Simulation summary

According to r2SCAN+U+rVV10, hexagonal MoFeCl6 [P-62m] has a site magnetic moment (max.) of 4.03 μB, a saturation magnetic polarisation Js of 0.00 T and a magnetic energy difference ΔE = E_other − EFM (lowest-energy other order) of -94 meV per magnetic atom. At the DFT-r2SCAN level, monoclinic Mn2RbI5 [C2] shows a site magnetic moment (max.) of 4.38 μB, a saturation magnetic polarisation Js of 0.00 T and a magnetic energy difference ΔE = E_other − EFM (lowest-energy other order) of -40 meV per magnetic atom. At the r2SCAN+rVV10 level, trigonal VAgCs2Cl6 [P-3m1] (remark: the magnetic order is undecided) shows a site magnetic moment (max.) of 1.75 μB, a saturation magnetic polarisation Js of 0.08 T and a magnetic energy difference ΔE = E_other − EFM (lowest-energy other order) of 0.0 meV per magnetic atom. At the r2SCAN+U level, tetragonal bismuth cobaltite shows a site magnetic moment (max.) of 2.72 μB, a saturation magnetic polarisation Js of 0.00 T and a magnetic energy difference ΔE = E_other − EFM (lowest-energy other order) of -142 meV per magnetic atom. Measurements on it find an ordered moment of 3.24 μB (tetragonal, for Co). According to r2SCAN+rVV10, orthorhombic Ti2Br3F3 [Amm2] (remark: the magnetic order is undecided) has a site magnetic moment (max.) of 0.69 μB, a saturation magnetic polarisation Js of 0.13 T and a magnetic energy difference ΔE = E_other − EFM (lowest-energy other order) of 0.0 meV per magnetic atom. According to DFT-PBE, rhombohedral UAs (uranium arsenide) [R-3m] has a site magnetic moment (max.) of 2.01 μB, a saturation magnetic polarisation Js of 0.00 T, an unsigned degree of spin polarisation at EF of 0.0 % and a magnetic energy difference ΔE = E_other − EFM (lowest-energy other order) of -23 meV per magnetic atom. Measurements on UAs (NaCl type, Fm-3m) find an ordered moment of 2.2 μB (for U, low-temperature f1A magnetic phase, neutron diffraction). According to DFT-r2SCAN, monoclinic MoTaCa2O6 [P2_1/c] has a site magnetic moment (max.) of 1.56 μB, a saturation magnetic polarisation Js of 0.00 T and a magnetic energy difference ΔE = E_other − EFM (lowest-energy other order) of -41 meV per magnetic atom. At the r2SCAN+U+rVV10 level, trigonal FeF2 (iron(II) fluoride) [P-31m] shows a site magnetic moment (max.) of 3.48 μB, a saturation magnetic polarisation Js of 0.44 T and a magnetic energy difference ΔE = E_other − EFM (lowest-energy other order) of -22 meV per magnetic atom. As measured, FeF2 (P42/mnm) has an ordered moment of 4 μB (for Fe, 23 K). As measured, FeF2 (amorphous) has a saturation moment per atom of 1.3 μB (film, approximate; saturated at high field, below 21 K, magnetization).